formula, space group, functional, average volume per atom [Å^3/atom]
Ag₄CuAl₃, "P2/m, monoclinic", GGA-PBEsol, 15.5